Computed values

When an oxygen vacancy in magnesium oxide (MgO) (q = +2) is calculated with DFT (r2SCAN) (remark: such values missed their lab check, which had only other elements; the frozen core may make Mg's shifts 10 to 20% too large), the initial-state Mg 2p core-level binding-energy shift relative to the perfect crystal, averaged over 6 atoms 2.3 Å from the defect center is 1.05 eV.